Calculated properties

When Ca2ZrPbO6 (R3) is calculated with r2SCAN, the elastic stiffness coefficient c33 is 179.7 GPa, the elastic stiffness coefficient c44 is 66.33 GPa, the polycrystalline Poisson's ratio ν (Hill average) is 0.300, the polycrystalline P-wave velocity is 6.279 km s⁻¹, the polycrystalline shear wave velocity is 3.356 km s⁻¹ and the θ_D from the mean sound velocity is 466.8 K. We ran PBEsol on a neutral Te vacancy (site 2 of 2) in Hg4SeTe3 (Pmn21) (32-atom cell) and found that its theoretical energy of the lowest unoccupied state relative to the highest occupied state is 0.041 eV. When Fe5Pd (P2/m) is calculated with LDA, the electronic DOS in a window of about ±0.4 eV centered on the Fermi energy is 0.987 states/eV per atom, the spin polarisation near the Fermi level is -36.09 % and the largest on-site spin moment is 2.721 μ_B. When IrCo2Al4 (Cmmm) is calculated with OFR2, the mean atomic volume is 13 A^3/atom. When Al5As2P2Sb (Imm2) is calculated with PBEsol+D3 (remark: doubtful: it includes the strain energy of another functional's geometry), the energy relative to the composition-weighted average of Al5As4Sb and Al5P4Sb in their Imm2 forms is 2.435 meV per atom. We ran PBEsol on H substituting for O (next to 1 Fe and 1 Hf) in PbFe2HfO6 (Amm2) (5.56% H) (remark: not the ground state; doubtful) and found that its theoretical maximum gap around the Fermi energy is 0.338 eV. When a Gd-for-Sr substitution (Gd_Sr) in scheelite-type SrMoO4 (I41/a) (1/4 substitution) is calculated with r2SCAN, the ΔE_sub is 0.2 eV. We ran r2SCAN+rVV10 on NiCO5 (P1) and found that its largest on-site spin moment is 1.512 μ_B.